| compound | space group | system | method | remark | result |
|---|---|---|---|---|---|
| the gas-phase dissociative ionization e⁻ + GaH3(OH2) → GaH3 + H2O⁺ + 2 e⁻ | - | - | ωB97M-V//ωB97X-D3(BJ) | not checked against measurements | thermodynamic threshold (T = 0 K) 12.93 eV |
| AlCo | Pm3̄m, #221 | suspended (110)-oriented film, 0.8 nm in thickness,, 4 atomic layers, with 8.9 O atoms/nm² adsorbed in an ordered layer on the top face, 300 K, current along [1-10] | DFT (PBEsol) | not checked against measurements | ballistic conductance per unit width at E − E_F = -0.2 eV 4.44 G₀/nm; ballistic conductance per unit width at E − E_F = -0.1 eV 4.13 G₀/nm; ballistic conductance per unit width at E − E_F = +0.1 eV 3.27 G₀/nm; ballistic conductance per unit width at E − E_F = +0.2 eV 3.24 G₀/nm |
| ZrO₂ (polar orthorhombic Pca2₁) doped with Gd on 6.25% of the cation sublattice and charge-balanced by vacancies on 1.56% of O sites | - | clamped to the polar phase's (111) plane at +2% biaxial strain, in its own lowest orientation, one quasi-random Zr30Gd2O63 cell | DFT (PBEsol) | not checked against measurements | smallest pseudocubic lattice constant 5.117 Å; middle pseudocubic lattice parameter 5.148 Å; longest pseudocubic axis 5.301 Å |
| Ga-doped SiGe (F-43m, 7.3×10²⁰ cm⁻³, 3.12% of Ge sites substituted) | - | ordered alloy, periodic array of neutral dopants, at the undoped r2SCAN lattice, no spin-orbit coupling | DFT (r2SCAN) | the same calculation in HSE06 missed its lab check | calculated ΔE_g on doping (host-like band edges) -0.047 eV |
| bare RuAl(110) | - | surface Ru atom (bonded to H, 6 Al and 4 Ru, and to 2 Si of the adsorbate; 0.2 Å above the adsorbate-free surface's top heavy atom) beside reacted trisilylamine (split into H4NSi3 (on Al and Ru) and 5 × H (on Ru)), coverage 1.00 per nm² | RPBE ΔSCF on r2SCAN+rVV10 geometries | its lab check passed, but had no case like this; other products may be lower | Ru 3d5/2 core-level shift with respect to the substrate line 0.52 eV |
| Hf5Ir3 | P63/mcm | r2SCAN structure | r2SCAN + Boltzmann transport with a constant mean free path | this method missed its lab check; so anisotropic that a polycrystal's value can lie far from the mean | ordinary Hall coefficient R_0 at 295 K in a weak field parallel to a (negative for electron-like carriers) -1.50 ×10⁻¹⁰ m³/C; low-field ordinary R_H (295 K, H ∥ c) -14.0 ×10⁻¹⁰ m³/C; ordinary ⟨R_H⟩ (295 K, B → 0, orientation average) -5.68 ×10⁻¹⁰ m³/C |
| N on the O site at the 180° ferroelectric domain wall on the (100) plane in tetragonal BaTiO₃ | - | with a and b clamped to SrTiO3, charge -1, defect at (0.5, 0.5, 0) of the non-polar parent's cell, one defect per 65 Å² of wall, wall moving held flat | r2SCAN on r2SCAN+rVV10 geometries | not checked against measurements; uncorrected for its images' field, which can attract the wall | barrier to the wall stepping through the defect in the more favourable direction 0.278 eV; barrier to the wall stepping through the defect in the less favorable direction 0.278 eV; overall energy barrier for the domain wall to pass the defect, easier direction 0.320 eV; overall barrier to wall passage through the defect, higher-barrier direction 0.321 eV |
| the aqueous oxidation of the Si-Si bond of Si(OSiH3)(SiH3)2-SiH3 (a cluster model of silicon under its native oxide) by peracetic acid | - | 3 further explicit waters, etchant at 1 mol/L, multistep oxidation | PBE0-D3(BJ)/SMD//B3LYP-D4 | this method missed its lab check | ΔG of the reactant complex vs. separated reactants (25 °C) 23.7 kJ mol⁻¹; Gibbs energy of the addition intermediate at 25 °C measured from the isolated reactants 71.0 kJ mol⁻¹; G(TS2) − G(separated reactants) for Si–O bond making, Si–Si and O–O bond breaking and H transfer at 25 °C 88.6 kJ mol⁻¹; Gibbs free energy change from the separated reactants to the product complex at 25 °C -471.1 kJ mol⁻¹ |
| InGaZnO4 | P2/m | N on O's site next to interstitial H, Ga and Zn ordered in rows, charge 0, Cs symmetry, local vibrational mode: the 2nd highest of 3, a bend or wag of H across its bond to N | DFT (r2SCAN) | - | ν_harm(¹⁵N) − ν_harm(¹⁴N) for isotopic substitution of the defect N -2.1 cm⁻¹ |
| gas-phase dissociation GaCpCl2⁻ (rearranged) → GaCl2⁻ + Cp | - | - | ωB97M-V//ωB97X-D3(BJ) | not checked against measurements | dissociation energy D_0 0.95 eV |
| Mo(CO)₂(NO)* → Mo(CO)₂* + NO* on Mo(110) | - | - | rev-vdW-DF2 | this method puts whole depositions too far uphill | reaction energy with each species adsorbed separately 0.04 eV |
| SiHMe3 adsorbed on Ge(100)-(2×1), with one H on each dimer atom | - | coverage 0.78 per nm², intact | r2SCAN+rVV10 | - | adsorbate charge state from Bader charge analysis (net charge, electron gain negative) -0.02 e; adsorption-induced change in vacuum level, ΔE_vac -0.16 eV |
| quartz (SiO₂) | P3₂21, #154 | pair made of a C dopant on a Si site and an O self-interstitial, charge -1, spin 1/2, about C1 symmetry, nucleus: O with 1 Si at 1.64 Å, part of the defect and with the most spin | r2SCAN on HSE06 geometries | this charge is never the stable one | ¹⁷O NQCC -11.8 MHz; atomic spin population (Voronoi partitioning) 0.791 electrons |
| wurtzite-type AlN with scandium substituted on 33.3% of the cation sites | - | (0001) film at 0% biaxial strain, one quasi-random Al32Sc16N48 cell, uniform polarization reversal through the layered hexagonal structure | DFT (PBEsol) | - | half the switched polarization along c 108.4 μC cm⁻² |
| the gas-phase dissociative electron attachment e⁻ + GeF4(NMe3) → GeF3(NMe3)⁻ (as loosely held pieces) + F | - | - | PBE0-D3(BJ)//ωB97X-D3(BJ) | not checked against measurements | thermodynamic threshold (T = 0 K) 2.10 eV |
| Ge-doped t-Hf₀.₅Zr₀.₅O₂ (P42/nmc, 6.25% Ge on cation sites) | - | clamped to the polar phase's (001) plane at -2% biaxial strain, in its own lowest orientation, one quasi-random Hf15Zr15Ge2O64 cell | DFT (PBEsol) | the same calculation in r2SCAN+rVV10 missed its lab check | ε_r^S (static, mean) 39.9; strain-clamped static relative permittivity normal to the film, fourfold axis perpendicular to the film normal 53.6; ε_min^S (static, smallest principal value) 20.3; ε_2^S (static, ε_1^S ≤ ε_2^S ≤ ε_3^S, principal values) 44.9; maximum principal value of the clamped static dielectric tensor (constant strain) 54.5 |
| two-atom system of uncharged Sr and Xe in free space | - | lowest electronic state found, classical scattering by the repulsive part of the potential, by centre-of-mass energy | scalar-relativistic CCSD(T) | not checked against measurements | diffusion cross section at 100 eV 6.28 Å²; diffusion cross section at 300 eV 3.67 Å²; diffusion cross section at 1000 eV 1.92 Å²; diffusion cross section at 3000 eV 1.01 Å² |
| interstitial H in a non-crystalline In-Ga-Zn mixed oxide (In:Ga:Zn = 1:3:2 by moles of metal) | - | 168-atom sample no. 8 | HSE06 + transition-state theory with r2SCAN prefactors | a learned potential made the glass; the activation energy is too high, to judge by measurements | E_a of defect diffusion in charge state +1, 100–400 °C 1.14 eV; Arrhenius pre-exponential of the diffusivity as log10(D_0 in cm²/s), q = +1, T = 100–400 °C -1.6 |
| fcc Al | - | r2SCAN structure | hybrid DFT (HSE06) | - | G/A (ballistic) across (001) 1.49 ×10¹⁵ S/m²; G/A (ballistic) across (110) 1.40 ×10¹⁵ S/m²; G/A (ballistic) across (111) 1.43 ×10¹⁵ S/m² |
| Rh | Fm-3m | Mo migration by the vacancy mechanism, on Rh's site, paired with a vacancy of Rh | PBEsol on r2SCAN geometries | not checked against measurements; a lower, disordered structure isn't counted | 3D migration barrier 2.11 eV; peak energy of the highest impurity–vacancy exchange step, measured from the most strongly bound impurity–vacancy pair 2.07 eV; solute–vacancy binding energy (positive = attractive) -0.06 eV |
| zinc-blende Si₀.₅Ge₀.₅ | - | Si monovacancy, an ordered alloy, charge +1, spin 1/2, about C3v symmetry, nucleus: Si with 4 Ge at 2.40 to 2.41 Å, 6.11 Å from the atom with the most spin, mean of 3 alike | r2SCAN on HSE06 geometries | sensitive to the k-mesh | atomic spin population (Voronoi partitioning) 0.018 electrons |
| gas-phase reaction TeH(NiPr2) → TeH + NiPr2 | - | - | PBE0-D3(BJ) | - | d(Te-N) to the leaving ligand in the reactant 2.009 Å; sum of Wiberg-Mayer bond orders to the leaving ligand 0.92; relaxed force constant of the cleaved bond, before cleavage 265 N/m; atoms-in-molecules (AIM) charge on the leaving ligand in the reactant -0.42 e; D_e (frozen fragment geometries) 212 kJ mol⁻¹ |
| corundum (Al₂O₃) | - | Sb dopant on an Al site, charge -1, spin 1/2, about C3 symmetry, nucleus: Sb with 3 O at 2.08 Å, part of the defect and with the most spin | PBEsol on HSE06 geometries | the isotropic part lacks core polarization; in a test radical the isotropic part was over 25% off the all-electron value | isotropic part of the ¹²¹Sb hyperfine tensor -62.5 MHz; anisotropic ¹²¹Sb hyperfine constant b (A∥ = a + 2b) 630 MHz |
| amorphous indium-gallium oxide (1:1 In:Ga) | - | O atom (bonded to 3 Ga at 1.83 to 1.96 Å), defect-free, quenched sample 3 | HSE06 on r2SCAN geometries | such values missed their lab check; a learned potential made the glass | NQCC C_Q for ¹⁷O 6.10 MHz |
| Ba_Al substitutional defect at the 180° DW on (101̄0) in wz-AlN | - | the zigzag inversion boundary IDB*, charge -1, one defect per 93 Å² of wall | r2SCAN on r2SCAN+rVV10 geometries | not checked against measurements; a deeper place may be missing; uncorrected for its images' field, which can attract the wall | E_bind (defect–wall, positive when attractive) 0.118 eV |
| gas-phase reaction Zr(NMe2)3(NSi2H6) → Zr(NMe2)3 + NSi2H6 | - | NSi2H6: disilylamido | a collision-limit estimate on ωB97M(2)//PBE0-D3(BJ) | not checked against measurements | log10(k∞,max/s⁻¹) at 200 °C -32.7; log10(k∞,max/s⁻¹) at 300 °C -23.6; log10(k∞,max/s⁻¹) at 400 °C -17.2 |
| clean Si(001)-2×1, calculated in a cell of four dimers | - | reaction SiH2Cl2(g) → SiHCl2* + H* (dissociative adsorption) at the two atoms of one dimer (bare Si and bare Si), 1.18 nm² cell | HSE06-D3(BJ)//r2SCAN+rVV10 | r2SCAN+rVV10 missed its lab check on barriers; a barrierless path may exist | activation energy from the adsorbed state 0.34 eV; E_TS relative to separated reactants -0.26 eV; activation energy of the reverse reaction 2.36 eV; overall reaction barrier, maximum energy rise from any state to a subsequent state 0.34 eV |
| CH2NC(CH3)NC adsorbed on Co/Si-terminated CoSi(100) | - | - | r2SCAN+rVV10//rev-vdW-DF2 | the same calculation in rev-vdW-DF2 missed its lab check; the slab's lower magnetic state isn't used | formation energy w.r.t. CH₄(g) + NH₃(g) + H₂(g) 5.65 eV |
| (Be, Ti)-codoped w-AlN with Be on 16.7% and Ti on 16.7% of cation sites | - | stress-free, one quasi-random Al32Be8Ti8N48 cell, single domain | DFT (r2SCAN) | the same calculation in r2SCAN+rVV10 missed its lab check | piezoelectric strain coefficient d33 11.6 pm/V; piezoelectric strain coefficient d31 -3.8 pm/V; piezoelectric strain coefficient d15 -0.7 pm/V; substrate-clamped piezoelectric response d33,f along c 8.21 pm/V |
| two-atom system of uncharged K and Tc in free space | - | lowest electronic state found | scalar-relativistic r2SCAN | - | energy of the highest occupied orbital at an internuclear distance of 0.25 Å -5.52 eV; energy of the highest occupied orbital at an internuclear distance of 0.3 Å -4.44 eV; energy of the highest occupied orbital at an internuclear distance of 0.35 Å -4.41 eV; energy of the highest occupied orbital at an internuclear distance of 0.4 Å -5.19 eV; energy of the highest occupied orbital at an internuclear distance of 0.45 Å -5.36 eV; energy of the highest occupied orbital at an internuclear distance of 0.5 Å -6.18 eV |
| [Mn(NH₃)₃(OH)(H₂O)]⁺ in aqueous solution | - | trigonal bipyramidal, sextet | ωB97M-V/SMD//B3LYP-D4 with no outer waters | - | HOMO eigenvalue -8.652 eV; orbital energy of the possibly diffuse LUMO 0.621 eV; continuum solvation energy -329.5 kJ mol⁻¹; dipole moment (origin at the center of mass) 11.59 D |
| individual F adatom on a bare (100)-oriented cubic TaN substrate with structural distortion | - | - | RPBE | not checked against measurements; a soft, vacancy-free slab, unlike the real crystal | energy change on adsorbing an isolated atom on the surface (negative if bound) -5.481 eV |